Q: What does SG4 give for ordered Sn0.5Ge0.125Si0.375 [Cm]?
A: The formation enthalpy is 0.11 eV/atom.

Q: What does r2SCAN meta-GGA give for Na3Ca3P2Sb [P-62m]?
A: The electron effective mass is 0.27 m_e.

Task: estimate the BEEF-vdW result for Zr2Mo3Al [R-3m].
Answer: formation enthalpy -0.24 eV/atom

Task: estimate the DFT (PBEsol) result for AgAlSnS4 [I-4] (biaxially strained by +1.6% in the (001) plane).
Answer: cell volume per atom 23.5 Å³ per atom

Task: estimate the DFT-LDA result for SrSnF6 [R-3].
Answer: electron effective mass 0.61 m_e

Q: What does PET-MAD-S 1.6 (machine-learned potential) give for LiAgIn2S4 [I-4]?
A: The bulk modulus K is 46 GPa.

Q: What does PET-OMat-S (machine-learned potential) give for MgSc3FeCo [I4/mmm]?
A: The cell volume per atom is 18.0 Å³ per atom.

Q: What does WC give for Pb3SnO6 [R-3]?
A: The computed smallest direct gap is 1.458 eV.

Q: What does r2SCAN+rVV10 give for Sr3Hf2PbO9 [P-3m1]?
A: The electron effective mass is 0.52 m_e.

Q: What does r2SCAN+SOC give for Cu2InBSe4 [I-4]?
A: The computed energy band gap is 0.91 eV.

Task: estimate the PET-OMat-S (machine-learned potential) result for Al3As2Sb [P3m1].
Answer: cell volume per atom 25.7 Å³ per atom

Task: estimate the MACE-MPA-0 (machine-learned potential) result for RbFeSe2 [C2/c] (+0.8% biaxial strain in the (010) plane).
Answer: highest Gamma-point phonon wavenumber of the calculated cell 254.8 cm⁻¹, E_strain 0.323 meV per atom and mean in-plane stress σ∥ (positive = tensile) 0.220 GPa